Simulation summary

[DFT-r2SCAN] Ga2O3 (amorphous), O atom (bonded to 3 Ga at 1.85 to 1.93 Å), melt-quench model no. 2, without defects (remark: such values missed their lab check; a learned potential made the glass): ¹⁷O quadrupole coupling constant (C_Q) = 5.08 MHz, EFG asymmetry parameter η = 0.47